LaB4C4 (P-6m2), ε_biax = +2.4% in the (0001) plane by DFT (LDA) → density of states within about 0.2 eV of the Fermi level 0.442 states/eV per atom, energy relative to the unstrained cell 23.93 meV/atom, mean in-plane stress, positive in tension 12.25 GPa